Computed values

- AgSn (100) (I4/m), 10.6 Å slab: r2SCAN+D3(BJ) workfunction 4.3 eV
- TaW₂Mo₈ (001) (C2/m), 11.9 Å slab: HSE06 hybrid DFT calculated E_gap 0.0 eV